DFT results

Formula, Space group, Theory, G0W0 electron lifetime at 2 eV [fs], G0W0 electron inelastic scattering length at 2 eV [nm], G0W0 electron inelastic scattering length at 5 eV [nm], τh at 2 eV (G₀W₀) [fs], "Hole λ_inel (2 eV, G₀W₀) [nm]"
hexagonal Hf₃Cu₄Si₂, No. 189, G₀W₀@r²SCAN, 7.1, 1.9, 0.8, 9.2, 2.4
hexagonal MgIr₂, No. 194, G₀W₀@r²SCAN, 6.4, 2.5, 1.3, 3.2, 1.5